Computed values

reaction Ti(N(CH3)2)3(Cp)* → Ti(CH3NCH2)(N(CH3)2)2(Cp)* + H* on Si-terminated C54-TiSi2(111) precovered with 17.6 Ti per nm², 1.82 nm² cell by optB88-vdW//rev-vdW-DF2 (remark: the same calculation in rev-vdW-DF2 missed its lab check on clean surfaces' barriers; the program warned about an electronic state; it binds differently on the clean surface) -> ΔE$_{a}$,app (covered − clean), with gas-phase reference states -2.94 eV
a-In-Zn-O (cation ratio In:Zn = 1:3), O atom (bonded to 4 Zn; 3.44 Å from the defect) at an O vacancy (charge +2; the missing O was bonded to 1 In and 3 Zn; nearest metals Zn at 2.4 Å, In at 2.4 Å, Zn at 2.5 Å, Zn at 2.7 Å and Zn at 2.9 Å) by LAK on r²SCAN geometries (remark: such values missed their lab check; a learned potential made the glass) -> ¹⁷O C_Q -2.05 MHz
monoclinic ZrO2 (P21/c), F on O's site next to Y on Zr's site, in its lowest form at each charge by DD-r²SCAN (remark: not checked against measurements) -> V$_{rel}$ (q = 0) 6.4 Å³, dE_f/dε for biaxial strain in the (001) plane, tension positive, q = 0 -97 meV/%, formation energy change per unit tensile strain under [100] uniaxial stress, defect charge 0 -42 meV/%
first intermediate (INT1) of the Zr(OH)F$_{2}$-OZr(OH)$_{3}$ + HF$_{2}$⁻ reaction in water (Zr–O bond cleavage, cluster model of ZrO$_{2}$), 3 further explicit waters, etchant at 1 mol/L, a path on which the metal first binds the new group; at this point: with the bond whole and a new group other than water on the metal by ωB97M-V/SMD//B3LYP-D4 -> Zr–O(leaving group) Wiberg bond index 0.49, IAO-derived charge of the zirconium center 1.84 e, leaving O atom charge (IAO) -0.82 e
N2 O1 Si2, knocked-on silicon atom, sinoite structure, axes c < b < a, bonded to 3 N and 1 O, 200-atom cell at 0 K, kicked along [-0.32 1 -0.84], 36° from pointing at a bonded neighbour, on a line that passes 1.0 Å from the O atom 3.6 Å ahead, one trajectory after a recoil of 61.6 eV by r²SCAN (remark: not checked against measurements) -> maximum potential energy along the trajectory relative to the perfect crystal 45.64 eV
the gas-phase protolysis TaBr3Cl2 + HCl → TaBr2Cl3 + HBr by r²SCAN-D4//ωB97X-D3(BJ) (remark: the same calculation in ωB97M-V missed its lab check on activation energies) -> enthalpy barrier at 298 K with respect to the free reactants on the singlet potential energy surface 1.6 kJ mol⁻¹
the aqueous cleavage of the Si-N bond of Si(NHSiH3)2(NH2)-NH2 (a cluster model of silicon nitride) by F⁻ with NH4⁺, 3 further explicit waters, etchant at 1 mol/L, its parts already together, associative path by PBE0-D3(BJ)/SMD//B3LYP-D4 (remark: this method missed its lab check) -> Gibbs free energy of the reactant complex relative to the separated reactants at 25 °C 10.7 kJ mol⁻¹, Gibbs free energy of the first transition state (Si-F bond formation) relative to the separated reactants at 25 °C 45.8 kJ mol⁻¹, ΔG(INT1, adduct) at 25 °C relative to separated reactants -12.0 kJ mol⁻¹, ΔG of the second intermediate vs. separated reactants (adduct, 25 °C) -12.4 kJ mol⁻¹, G(TS2) − G(separated reactants) for the Si–N bond-breaking step at 25 °C 12.8 kJ mol⁻¹, Gibbs free energy change from the separated reactants to the product complex at 25 °C -51.7 kJ mol⁻¹
β-Ga$_{2}$O$_{3}$, S-Li pair (SO–LiGa), charge -1, spin 1/2, on the Ga site with 4 O at a mean 1.84 Å and the O site with 3 Ga at a mean 1.91 Å, about Cs symmetry, nucleus: O with 2 Ga at 1.79 to 1.84 Å and 1 Li at 1.82 Å, 2.86 Å from the atom with the most spin, mean of 2 alike by HSE06 (remark: this charge is never the stable one) -> p-orbital spin population in the atom's PAW sphere 0.051 electrons
amorphous In2O3, O atom (of those within 4 Å) whose 1s level changes most at an O vacancy holding two H (charge 0) by r²SCAN (remark: such values missed their lab check; a learned potential made the glass; some sites aren't minima in HSE06; some sites include a lasting rearrangement of the glass) -> unsigned ¹⁷O QCC (C_Q), avg. of 7 sites 3.30 MHz, ¹⁷O C_Q magnitude (min of 7 sites) 1.61 MHz, unsigned ¹⁷O QCC (C_Q), max. over 7 sites 5.52 MHz, standard deviation (1σ) of the magnitude of the ¹⁷O quadrupolar coupling constant C_Q over 7 sites 1.25 MHz, size of the quadrupole coupling C_Q of ¹⁷O, mean over the 3 sites where it's bonded to 3 In 4.28 MHz, size of the quadrupole coupling C_Q of ¹⁷O, mean over the 4 sites where it's bonded to 4 In 2.56 MHz
In–P bond cleavage in In(OH)$_{2}$(H$_{2}$O)-PH$_{2}$ (a cluster model of InP) by OH⁻ in aqueous solution, 3 further explicit waters, etchant at 1 mol/L, hydrolysis by LC-ωPBE-D3(BJ)/SMD//B3LYP-D4 (remark: this method missed its lab check; the metal has fewer neighbors than in many solids, so may react far more easily than its film; the metal may hold too few waters; ωB97M-V's barriers on metals are below measured ones) -> effective activation Gibbs energy at 25 °C (maximum rise above the lowest preceding minimum, reactants included) 108.4 kJ mol⁻¹, log₁₀(k$_{TST}$/s⁻¹) per bond (25 °C, [etchant] = 1 M) -6.2
monoclinic indium gallium zinc oxide InGaZnO$_{4}$ (P2/m, monoclinic), Li-Hf pair (LiZn–HfIn), Ga and Zn ordered in rows, charge +1, spin 1/2, on the In site with 6 O at a mean 2.19 Å, about C1 symmetry, nucleus: Ga with 5 O at 1.86 to 2.11 Å, 1.97 Å from the atom with the most spin, the lower in isotropic coupling's size of 2 such by r²SCAN on HSE06 geometries -> C$_{Q}$(⁶⁹Ga) 18.2 MHz, site spin magnetisation (Voronoi-cell integration) -0.009 electrons
C on O's site with added H near the interface of amorphous Al2O3 on β-Ga2O3(-201), 0.8 Å into the β-Ga2O3 from interface 1 by TASK (remark: one site in one model; shallow levels aren't counted; the passivant doesn't stay bonded at the defect; the defect moves or rebonds away from this site; includes a wider rearrangement of the stack) -> favoured charge state q at E$_{F}$ = E$_{VBM}$ of β-Ga$_{2}$O$_{3}$ 7 e, stable defect charge with Fermi energy at the conduction band bottom of β-Ga$_{2}$O$_{3}$ -1 e